Calculated properties

the gas-phase oxidative addition Mo(EtCp)2 + Si2H6 → Mo(EtCp)2(SiH3)2 by ωB97X-D3(BJ) => atomic charge of Mo in the first reactant from Hirshfeld population analysis 0.36 e, length of the reacting Si–Si bond in the second reactant 2.33 Å, order of the reacting silicon-silicon bond in the second reactant from Mayer analysis 0.95, reaction-site Si charge in the second reactant from Hirshfeld population analysis 0.2 e
amorphous CaMgSi<sub>2</sub>O<sub>6</sub> network, reaction Mg-O + NH3 → Mg-NH2 + H-O of one molecule with one Mg-O bond, at one 2.01 Å bond picked for a low transition state, with the attacked Mg bonded to 4 O, and the leaving O to 1 Si, 2 Mg and 1 Ca at angles of 87°, 113° and 126° to the bond by r²SCAN+rVV10 (remark: a learned potential made the glass; other bonds change too; rough, as the saddle's unstable mode wasn't resolved) => zero-point energy (ZPE) contribution to the transition state energy, referenced to the isolated molecule and the empty glass 0.06 eV
amorphous In-Zn oxide (In:Zn = 1:5), O atom (neighbours Zn at 1.95 Å (which has 4 O), Zn at 2.02 Å (4 O), Zn at 2.03 Å (4 O), Zn at 2.34 Å (3 O); 2.5 Å from the defect) at an O vacancy holding one H (charge -1; as H on metal; the missing O was bonded to 1 In and 3 Zn; nearest metals Zn at 1.7 Å, Zn at 1.9 Å, In at 2.1 Å, Zn at 2.6 Å and Zn at 2.9 Å) by r2SCAN meta-GGA (remark: such values missed their lab check; a learned potential made the glass; it may ionize in a larger cell; metals trap two of the electrons, and in HSE06 such forms are almost never as stable as charge +1) => ¹⁷O C_Q 4.82 MHz, η (EFG) 0.36
the reaction AlH(CH3)2Cl* + NiCl* → Al(CH3)2Cl* + NiHCl* on Al-terminated NiAl(100) by harmonic transition-state theory on optB88-vdW//rev-vdW-DF2 (remark: the same calculation in rev-vdW-DF2 missed its lab check on barriers; a bond is so stretched that an adsorbate may be little more than its pieces; further bonds break past the saddle) => log₁₀(k<sub>1</sub>/s⁻¹), forward step, per site with θ = 1 for each adsorbed reactant, T = 200 °C 6.4, log₁₀(k<sub>1</sub>/s⁻¹), forward step, per site with θ = 1 for each adsorbed reactant, T = 300 °C 7.8, log₁₀(k<sub>1</sub>/s⁻¹), forward step, per site with θ = 1 for each adsorbed reactant, T = 400 °C 8.7
AlAs<sub>4</sub>In<sub>3</sub> (P-43m), point defect Se<sub>As</sub>, alloy with ordered site occupancies by r²SCAN+rVV10 => Bader charge of the Se atom in charge state +1 -1.06 e
AlP (F-43m) at a substitutional Cd doping level of 7.6×10²⁰ cm⁻³ (Al-site dopant fraction x = 3.12%), neutral dopants on a regular lattice, r2SCAN cell of the dopant-free crystal, SOC off by TASK on r²SCAN geometries (remark: the same calculation in HSE06 missed its lab check) => calculated bandgap shift of the undoped host with the same number of holes and a uniform compensating background 0.030 eV, conductivity effective mass of the undoped host with an equal hole concentration in jellium 0.633 m₀, bare plasma energy of the undoped host with the same number of holes in jellium 1.29 eV
amorphous In-Ga oxide (In:Ga = 3:1), H atom (of a hydroxyl; nearest O at 0.995 and 1.54 Å; its O has Ga at 1.91 Å (which has 4 O), In at 2.23 Å (6 O)) at interstitial H (charge -1; as a hydroxyl; nearest metals Ga at 2.3 Å, In at 2.7 Å, In at 2.8 Å, In at 2.9 Å and In at 3.1 Å) by HSE06 on r²SCAN geometries (remark: such values missed their lab check, which had only other elements; a learned potential made the glass; metals trap two of the electrons, and in HSE06 such forms are almost never as stable as charge +1; includes a lasting rearrangement of the glass) => NQCC C_Q for ²H 0.200 MHz, η (EFG) 0.03
Pca2_1 ZrO<sub>2</sub> (010) slab in vacuum (6 cation layers), c as the polar axis, uptake of 4 H<sub>2</sub>O per surface in a 27 Å² cell by r²SCAN on r²SCAN+rVV10 geometries (remark: not checked against measurements; some molecules are loosely bound and turn easily; sensitive to the arrangement of H) => absolute electrostatic potential energy difference between the vacuum regions on either side of the slab 0.02 eV
Si dangling bond (backed by three C) with added Br near the interface of nitrided SiO2 on the polar faces of 4H-SiC, 0.7 Å deep on the 4H-SiC side of interface 1, nitrided SiO<sub>2</sub>/Si-face 4H-SiC(0001) by r2SCAN meta-GGA (remark: one site in one model; the site was built around H, so may be tight; a lower structure may be missing; its depth differs with its charge; not checked against measurements) => defect passivation energy (products minus reactants) for a molecular Br<sub>2</sub> reservoir, with E<sub>F</sub> midway between the VBM and CBM of 4H-SiC -2.27 eV, passivation energy E<sub>pass</sub> (HBr in, 1/2 H<sub>2</sub> out, negative = exothermic) at midgap Fermi level of 4H-SiC -1.73 eV
(101)-oriented alpha-cristobalite SiO<sub>2</sub> with 4.9 Q3 Si-OH surface sites per nm², band of the rock of CH3 bonded to Si (the highest in wavenumber of 3 such; 3 modes per cell) at the reacting site before the step O-SiMe3* + Sn(NMe2)4 → O-Sn(NMe2)3* + SiMe3(NMe2) (earlier: SiMe3(NMe2) binds at O-H and loses NMe2 as HNMe2), cell covering 1.6 square nanometres by r²SCAN+rVV10 (remark: such values missed their lab check in r2SCAN+rVV10) => lowest harmonic frequency in the band 852 cm^-1, max. harmonic freq. in the band 875 cm^-1, harmonic infrared absorption frequency for surface-normal polarisation 874 cm^-1, harmonic vibrational wavenumber for polarisation in the surface plane 856 cm^-1
InAl3As4 (P-43m), Nb on Al's site, an ordered alloy, with the pure elements as reservoirs by HSE06 hybrid DFT (remark: a hybrid suits this metal reservoir poorly; not checked against measurements) => formation energy (E<sub>F</sub> = E<sub>g</sub>/2) 2.01 eV, ground-state defect charge for E<sub>F</sub> − E<sub>V</sub> = E<sub>g</sub>/2 0.00 e, charge-state +2 formation energy (E<sub>F</sub> at the VB maximum) 1.24 eV, charge-state +1 formation energy (E<sub>F</sub> at the VB maximum) 1.29 eV, charge-state 0 formation energy (E<sub>F</sub> at the VB maximum) 2.01 eV, charge-state -1 formation energy (E<sub>F</sub> at the VB maximum) 4.03 eV
non-crystalline In–Ga–Zn oxide with [In]:[Ga]:[Zn] = 4:1:1, In atom (bonded to 6 O; 3.54 Å from the defect) at interstitial H (charge -1; as a hydroxyl; nearest metals Zn at 2.5 Å, In at 2.5 Å, In at 2.7 Å, In at 2.8 Å and In at 3.0 Å) by r2SCAN meta-GGA (remark: not checked against measurements; a learned potential made the glass; metals trap two of the electrons, and in HSE06 such forms are almost never as stable as charge +1; includes a lasting rearrangement of the glass; without the cell's charged background, about 0.2 eV higher per unit of positive charge; with the core hole its sign may differ) => In 1s BE shift (initial state only) vs. mean In BE of the defect-free film -0.25 eV, initial-state chemical shift of the In 1s XPS binding energy from the same atom's defect-free value 0.07 eV
low-density a-InGaZnO<sub>4</sub> (ρ = 5.53 g/cm³), O atom (bonded to 1 In, 1 Ga and 2 Zn; 3.12 Å from the defect) at two interstitial H from a split H2 (charge 0; as one H on metal and a hydroxyl; the metals nearest to either H are Zn at 1.6 Å, Ga at 2.4 Å, Zn at 2.5 Å, Ga at 2.6 Å and Zn at 2.7 Å) by r2SCAN meta-GGA (remark: not checked against measurements; a learned potential made the glass; with the core hole its sign may differ) => O 1s BE shift (initial state only) vs. mean O BE of the defect-free film -0.18 eV, initial-state chemical shift of the O 1s XPS binding energy from the same atom's defect-free value -0.38 eV
heavily P-doped γ-InSe (R3m), [P] = 5.3×10²⁰ cm⁻³ (3.12% of Se sites), 3D bulk layered phase, charge-neutral ordered dopants, site bonded to 3 In, lower half of its layer along z, undoped r2SCAN+rVV10 cell, 3m dopant site, no spin-orbit by HSE06 on r²SCAN+rVV10 geometries (remark: this method missed its lab check; another form is close in energy, and other methods may prefer it) => calculated Δ(E<sub>C</sub> − E<sub>V</sub>) on doping for the host-like band edges -0.136 eV
paraguanajuatite (bismuth selenide), point defect Au<sub>i</sub> by r²SCAN+rVV10 => Bader charge of the Au atom in charge state +1 -0.04 e
interstitial H near the interface of amorphous Al2O3 on ZnO(11-20), z = 1.8 Å into a-Al<sub>2</sub>O<sub>3</sub> (z = 0 at interface 1), nearest bonded atoms 1 O at q = +1 and 1 Al at q = -1 by HSE06 hybrid DFT (remark: one site in one model; a metastable level; this method missed its lab check) => (0/-1) charge transition level above the VBM of ZnO 1.70 eV, distance below the ZnO CBM of the Fermi level at which charge states 0 and -1 have equal formation energy 0.82 eV, thermodynamic transition level ε(0/-1) relative to the valence band maximum of amorphous Al<sub>2</sub>O<sub>3</sub> 1.55 eV, E<sub>C</sub> − E<sub>t</sub> (0/-1, a-Al<sub>2</sub>O<sub>3</sub>) 3.89 eV
amorphous In-Ga-Zn oxide (In:Ga:Zn = 2:1:3), O atom (bonded to 1 In, 1 Ga and 1 Zn; 3.30 Å from the defect) at interstitial H (charge +1; as a hydroxyl; nearest metals In at 2.7 Å, In at 2.8 Å, Zn at 2.8 Å, Zn at 2.8 Å and Ga at 3.1 Å) by LAK on r²SCAN geometries (remark: such values missed their lab check; a learned potential made the glass; includes a lasting rearrangement of the glass) => ¹⁷O C_Q 4.65 MHz
reaction Ru(CH3)Cp(CO)2* → RuCp(CO)2* + CH3* on Ru(0001) precovered with 6.3 CH3 per nm², 1.59 nm² of surface per periodic cell by harmonic transition-state theory on rev-vdW-DF2 (remark: this method missed its lab check on clean surfaces' barriers; the layer rearranges into a higher form than its reference, and a lower one may exist; the search may have missed a lower arrangement of the layer; may be too fast, as any rise to the separated fragments isn't counted) => log10 of the forward rate coefficient in s⁻¹ at 200 °C 4.6, log10 of the forward rate coefficient in s⁻¹ at 300 °C 6.0, log10 of the forward rate coefficient in s⁻¹ at 400 °C 7.0
p(2×2) asymmetric-dimer phase of clean Si<sub>0.5</sub>Ge<sub>0.5</sub>(100), O atom (bonded to C, and to Si of the surface) of intact adsorbed acetylacetone (enol), adsorbed at an areal density of 0.82/nm² by PBEsol ΔSCF on r²SCAN+rVV10 geometries (remark: one random arrangement of the alloy) => binding energy E<sub>b</sub> of the oxygen 1s level with respect to the vacuum level of the surface without adsorbates (calibrated to one measured line) 536.87 eV
amorphous In-Zn oxide (In:Zn = 2:1), O atom (bonded to 3 In and 1 Zn at 1.87 to 2.35 Å), defect-free, quenched sample 3 by LAK on r²SCAN geometries (remark: such values missed their lab check; a learned potential made the glass) => ¹⁷O C_Q 1.84 MHz
HZO (Pc), V<sub>O</sub>–V<sub>O</sub> center, on the O site with 2 Hf + 2 Zr neighbours at a mean 2.19 Å and the O site with 2 Hf + 2 Zr neighbours at a mean 2.19 Å, net spin 1 μB at charge +1 and 0 μB at charge 0, metastable configuration at charge +1 by r²SCAN + one-dimensional multiphonon theory with HSE06 coupling (remark: other routes probably dominate; such values missed their lab check badly, and real capture can be far faster) => direct multiphonon electron capture cross-section at room temperature, charge state +1 3.2e-15 cm²
Si(100)-(2×1):Cl with Cl–Si–Si–Cl dimers, Ta atom (in F5Ta; bonded to 5 F, and to Cl of the surface) of reacted TaF5 (turned into ClF5Ta (with Cl from the slab, on Si)), adsorbed at an areal density of 0.85/nm² by r²SCAN on r²SCAN+rVV10 geometries (remark: other products may be lower; less sure, as electrons probably drifted into a level that the hole pulls down) => Ta Bader charge (core-hole state, incl. hole charge) 2.92 e, Bader electrons gained by the adsorbate upon core-hole creation (overestimates the charge transfer) 0.50
platinum dialuminide (Fm-3m), free-standing 2.92 nm thick (110) film, thickness of 14 atomic planes by r2SCAN meta-GGA (remark: not checked against measurements) => energy per atom relative to the bulk crystal at 0 K 0.109 eV atom⁻¹, excess energy normalized by the nominal surface area at 0 K 1.49 J/m^2
wurtzite ZnO (P63mc), Pb on Zn's site, charge +1, spin 1/2, about C3v symmetry, nucleus: O with 3 Zn at 2.00 to 2.01 Å and 1 Pb at 2.19 Å, 2.19 Å from the atom with the most spin, mean of 4 alike by r²SCAN on HSE06 geometries (remark: in a test radical the isotropic part was over 25% off the all-electron value) => ¹⁷O Fermi contact term -80.6 MHz, uniaxial hyperfine constant b of the oxygen-17 nucleus (A∥ = a + 2b) -25.5 MHz
transition state of the gas-phase protolysis Ta(N(CH3)2)5 + CH3OH → Ta(N(CH3)2)4(CH3O) + HN(CH3)2, on the singlet surface by ωB97X-D3(BJ) => bond-forming H···N distance 1.42 Å, Mayer bond order of the forming H-N bond 0.29
(001)-oriented polar orthorhombic Hf<sub>0.5</sub>Zr<sub>0.5</sub>O<sub>2</sub> (space group Pca2_1) between short-circuited titanium-terminated TiN(111) electrodes, 8 cation planes thick, ordered alloy, rock-salt TiN strained to fit the film, abrupt single-domain model, polarization counted from cubic fluorite, with Ru in place of the metal of the electrode's first plane at its top interface, polarized toward the top interface, at the interface that the polarization points away from by r²SCAN+rVV10 (remark: not checked against measurements) => number of contacts per unit area between film Hf and electrode Ti atoms 12.6 per nm², length of the shortest contact between hafnium in the film and titanium in the electrode 2.97 Å, average Hf(film)–Ti(electrode) bond length 3.43 Å
w-aluminum nitride, O<sub>N</sub>–O<sub>N</sub> center, C1-symmetric defect with net charge -2 by HSE06 at r²SCAN's lattice => d<sub>min</sub>(O–Al) at the defect 1.722 Å, average O–Al bond length (2 bonds) for the defect O atom farther from its nearest Al 1.767 Å
reaction Ti(CH3)Cl3* → Ti(CH3)Cl2* + Cl* on Al-terminated γ-TiAl(110) precovered with 17.5 Al per nm², 1.37 nm² of surface per periodic cell by harmonic transition-state theory on RPBE//rev-vdW-DF2 (remark: DFT didn't follow the whole path; may be too fast, as any rise to the separated fragments isn't counted) => log10 of the reactive sticking coefficient at 300 °C -7.0
non-crystalline In–Ga–Zn oxide with [In]:[Ga]:[Zn] = 2:1:2, Zn atom (bonded to 5 O at 1.95 to 2.32 Å), melt-quench model no. 7, without defects by r²SCAN with semicore states (remark: such values missed their lab check; a learned potential made the glass) => ⁶⁷Zn C_Q -10.6 MHz
bare β-Ga<sub>2</sub>O<sub>3</sub>(010), ordered monolayer of the sulfonic acid C12H26O3S (R-SO3H → RSO3* + H*, R = dodecyl, H* on a surface anion), molecular coverage 1.46 nm⁻², 1 per periodic cell by rev-vdW-DF2 (remark: not checked against measurements; the uncoated surface has a lower, rebuilt form) => energy change per molecule on reaction of the gas with the uncoated surface (negative if energy is released) -4.16 eV, grafting energy per unit area from the vapour onto the ungrafted surface (negative = favourable) -6.0 eV/nm²
the gas-phase dissociative electron attachment e⁻ + Zr(NHtBu)(OMe)3 → Zr(OMe)3⁻ + NHtBu by r²SCAN-D4//ωB97X-D3(BJ) (remark: not checked against measurements) => thermochemical onset at 0 K 3.60 eV
gas-phase abstraction pathway from SiH(CH<sub>3</sub>)<sub>3</sub> + NH<sub>2</sub> to SiH(CH<sub>2</sub>)(CH<sub>3</sub>)<sub>2</sub> + NH<sub>3</sub> by PW6B95-D3(BJ)//ωB97X-D3(BJ) (remark: the same calculation in ωB97M-V missed its lab check on activation energies) => Δ‡H at 298 K (doublet PES, referenced to separated reactants) 24.4 kJ/mol